| Formula | System | Theory | Remark | Stable charge across the gap of amorphous InGaZnO4 [e] |
|---|---|---|---|---|
| Hf_Ga near the a-HfO₂/a-InGaZnO₄ interface | 2.9 Å into the amorphous InGaZnO4 from interface 1, at a site bonded to 4 O | HSE06 | one site in one model; shallow levels aren't counted | 1 |